## MnCu4Se4 (space group I-42m)
N12 results
magnetization M: 0.33 μB per atom

## SrPbF6 (space group Fm-3m), on the lattice of SrThF6
DFT-HSE06 results
calculated band-gap energy: 5.57 eV

## GaK2F5 (space group P4/mmm)
PBEsol+D3(BJ) results
V/N: 16.4 A^3/atom

## Zn2ZrAg (space group P4/mmm)
DFT-PBEsol results
V/N: 16.4 A^3/atom

## GaCuCl4 (space group I-4)
MACE-MPA-0 (machine-learned potential) results
remark: without LO-TO splitting
highest optical phonon frequency at Γ: 326 cm^-1

## Cd2Pb4S3Se3 (space group C2/m), +2.25% uniaxial strain along [010]
PET-OMat-S (machine-learned potential) results
E_strained − E_unstrained: 2.424 meV/atom
uniaxial stress σ (positive in tension): 1.304 GPa

## Ti2Ru (space group P-3m1)
SCAN results
formation energy from the elements: -0.61 eV per atom

## Al3Pd2Sc3Si (space group P-62m)
DFT-PBEsol results
length of lattice vector a: 7.068 Å
c: 3.583 Å
crystal density: 4.893 g/cm^3
mean nearest-neighbor separation: 2.665 Å

## Ag2Ca3Ge (space group P4/mmm)
DFT-PBEsol results
room-temperature resistivity: 18.6 uOhm cm

## RuPt (space group R-3m)
DFT-PBEsol results
ρ0λ within the basal plane: 4.280 10⁻¹⁶ Ω m²
ρ0 × λ (∥ c): 3.765 10⁻¹⁶ Ω m²

## Cd4S3Se (space group I4/mmm)
DFT-r2SCAN results
remark: without LO-TO splitting
highest optical phonon frequency at Γ: 250 cm^-1

## BaSb2B2O7 (space group R32)
SevenNet-l3i5+D3(BJ) (machine-learned potential) results
bulk modulus K: 81 GPa